First-principles data

r2SCAN on HSE06 geometries run on w-AlN, Li-on-Al substitution next to a Ti-on-Al substitution, charge -2, spin 1/2, about Cs symmetry, nucleus: N with 2 Al at 1.82 Å, 1 Ti at 1.86 Å and 1 Li at 2.08 Å, 1.86 Å from the atom with the most spin (remark: in a test radical the isotropic part was over 25% off the all-electron value) finished: isotropic ¹⁴N hyperfine coupling a = -4.76 MHz, axial ¹⁴N hyperfine coupling b (A∥ = a + 2b) = -0.61 MHz
r2SCAN on HSE06 geometries run on cubic BN, Zn-on-B substitution, charge 0, spin 1/2, about C3v symmetry, nucleus: N with 3 B at 1.53 Å and 1 Zn at 1.86 Å, with the most spin (remark: in a test radical the isotropic part was over 25% off the all-electron value) finished: isotropic ¹⁴N hyperfine coupling a = 20.9 MHz, axial ¹⁴N hyperfine coupling b (A∥ = a + 2b) = 17.9 MHz
PBEsol on HSE06 geometries run on wurtzite GaN, Mn-on-Ga substitution next to a N interstitial, charge +1, spin 2, about Cs symmetry, nucleus: N with 1 N at 1.27 Å, 1 Mn at 1.83 Å and 1 Ga at 1.89 Å, part of the defect, 1.83 Å from the atom with the most spin (remark: a state with opposed spins is lower; not HSE06's ground state) finished: isotropic ¹⁴N hyperfine coupling a = 2.38 MHz, axial ¹⁴N hyperfine coupling b (A∥ = a + 2b) = 4.33 MHz, quadrupole coupling eQVzz/h of ¹⁴N = -1.55 MHz, net spin on the atom (in its Voronoi cell) = 0.319 electrons